DFT results

When the (110) surface plane of zircon-type CrYO<sub>4</sub> (film 7.5 angstroms in thickness) is calculated with BLYP, the workfunction is 4.46 eV.
When the (100) surface plane of IrNb<sub>2</sub>HfO<sub>8</sub> (space group Cmmm) (film 10.2 angstroms in thickness) is calculated with r2SCAN-L, the workfunction is 5.31 eV.
We ran DFT (r2SCAN) on the (110) surface plane of CsCl-type PdCa (space group Pm-3m) (film 7.4 angstroms in thickness) and found that its workfunction is 3.20 eV.
We ran hybrid DFT (HSE06) on the (110) surface plane of SnNiRhHf (space group F-43m) (film 6.7 angstroms in thickness) and found that its workfunction is 4.03 eV.
When the (11-20) surface of Mg4IrPtIn2 (space group P-6m2) (4.6 Å film) is calculated with hybrid DFT (HSE06), the workfunction is 3.71 eV.
We ran DFT-PBEsol on the (11-20) surface plane of TaScN<sub>2</sub> (space group P6<sub>3</sub>/mmc) (film 4.6 angstroms in thickness) and found that its workfunction is 3.44 eV.
We ran DFT-PBEsol on the (110) surface of Zr5RuFe4 (space group P4/mmm) (8.9 Å film) and found that its workfunction is 4.20 eV.
We ran HSE12s on a thin film exposing the (001) face of Mo (~8 Å thick, outermost Mo replaced by Fe) (remark: doubtful) and found that its workfunction is 4.47 eV.
When the (10-11) surface plane of Al<sub>4</sub>Co<sub>3</sub> (space group R-3m) (film 6.8 angstroms in thickness) is calculated with hybrid DFT (HSE06) (remark: doubtful), the workfunction is 4.01 eV.
We ran r2SCAN+SOC on the (100) surface plane of Al<sub>3</sub>Ag<sub>4</sub> (space group Immm) (film 7.6 angstroms in thickness) and found that its workfunction is 4.26 eV.
We ran hybrid DFT (HSE06) on the (010) surface plane of PtYbGe (space group Pnma) (film 6.5 angstroms in thickness) and found that its workfunction is 3.86 eV.
We ran hybrid DFT (HSE06) on the (110) surface plane of Ir<sub>2</sub>ZrCa (space group P4/mmm) (film 9.1 angstroms in thickness) and found that its workfunction is 3.79 eV.
We ran DFT (r2SCAN) on the (100) surface plane of Ga<sub>3</sub>NbTi<sub>4</sub> (space group I4/mmm) (film 6.5 angstroms in thickness) and found that its workfunction is 4.52 eV.
When the (311) surface plane of MoNb (space group Fd-3m) (film 7.7 angstroms in thickness) is calculated with optB88-vdW, the workfunction is 4.13 eV.
We ran hybrid DFT (HSE06) on the (11-20) surface plane of ZnMn<sub>2</sub>C (space group R-3m) (film 4.2 angstroms in thickness) (remark: doubtful) and found that its workfunction is 3.72 eV.
We ran DFT (r2SCAN) on the (110) surface plane of Al<sub>2</sub>Au<sub>8</sub>Y (space group C2/m) (film 4.0 angstroms in thickness) and found that its workfunction is 4.55 eV.